r2SCAN+U predicts that a statistically disordered mixed crystal of BaCo0.25Mg0.75F4 (Cmc21) has an average sphere-integrated spin moment magnitude per Co atom of 2.62 μB.
r2SCAN+rVV10 gives a random alloy of Pt0.65Mo0.35Se2 (P-3m1) an average sphere-integrated spin moment magnitude per Mo atom of 0.38 μB.
r2SCAN meta-GGA gives a statistically disordered mixed crystal of Ni3Ge0.5Ga0.5 (Pm-3m) an average sphere-integrated spin moment magnitude per Ni atom of 0.26 μB.
r2SCAN meta-GGA predicts that a random alloy of Mn0.5Zn0.5Pd (P4/mmm) has an average sphere-integrated spin moment magnitude per Mn atom of 4.11 μB.